Simulation summary

## Pb4Zr3TiO12 (space group I4mm), Pb diffusion via vacancies, ion charge: 2, path: the easiest
HSE06 on a learned potential's paths results
migration energy barrier: 2.82 eV

## corundum Al2O3, Fe hopping between interstitial positions, triply positive, unpaired electrons: 1
HSE06 results
remark: 1 of the search's elastic bands or relaxations gave no result, which could hide a lower path; If the spin changes on the way, to 3 unpaired electrons, the barrier in r2SCAN in the smaller cell could be as low as 3.35 eV; If the spin changes on the way, to 5 unpaired electrons, the barrier in r2SCAN could be as low as 2.87 eV; In HSE06 the form with 5 unpaired electrons is 0.38 eV lower, and its own barrier is 2.80 eV
ΔEm ([0 0 1] direction): 3.62 eV

## fluorite-type CaF2, O–vacancy pair moving on the F sublattice, net charge 0
r2SCAN results
3D migration barrier: 0.99 eV
highest transition-state energy among solute hops: 0.99 eV

## 4H-SiC, O–vacancy pair moving on the C sublattice, doubly positive
HSE06 results
migration barrier in the (0 0 1) plane: 4.22 eV
highest transition-state energy among solute hops: 2.40 eV

## monoclinic HfO2, Zr hopping between interstitial positions, doubly positive
RPA+ on r2SCAN's orbitals results
remark: this method missed its lab check
barrier height for migration in the [1 0 1] direction: 2.54 eV

## Ca3Al3NbSi2O14 (space group P321), Ca hopping between interstitial positions, ion charge: 2, path: the easiest
r2SCAN on a learned potential's paths results
migration energy barrier: 0.43 eV

## rutile TiO2, Ga hopping between interstitial positions, triply positive
r2SCAN results
ΔEm ([0 0 1] direction): 0.17 eV
migration barrier ΔEm in all three dimensions (upper limit): 1.23 eV

## Ni3(BO3)2 (space group Pnnm), Ni diffusion via vacancies, ion charge: 2, path: the easiest
HSE06 on a learned potential's paths results
migration energy barrier: 1.80 eV

## BeO (space group P63mc), Ga migration by the interstitial mechanism, wurtzite, charge +3
HSE06 results
migration barrier in the (0 0 1) plane: 2.16 eV

## garnet Y3Al5O12, Si hopping between interstitial positions, net charge +4
HSE06 results
3D migration barrier: 1.97 eV

## AlN, Mo hopping between interstitial positions, doubly positive, unpaired electrons: 2
r2SCAN results
migration barrier in the (0 0 1) plane: 2.25 eV
migration barrier ΔEm in all three dimensions (upper limit): 2.80 eV

## zincblende BN, Ge hopping between interstitial positions, net charge 0
HSE06 results
3D migration barrier: 6.10 eV